C on O's site near the interface of amorphous Al2O3 on amorphous InGaZn4O7, 1.9 Å into the amorphous InGaZn4O7 from interface 1 / r²SCAN (remark: one site in one model; one charge is only metastable; the glass itself may hold the carrier; includes a wider rearrangement of the stack; an unsure charge correction; the same calculation in HSE06 missed its lab check) / (+6/+4) charge transition level above the VBM of amorphous InGaZn<sub>4</sub>O<sub>7</sub>: 1.93 eV / (+6/-2) charge transition level above the VBM of amorphous InGaZn<sub>4</sub>O<sub>7</sub>: 1.47 eV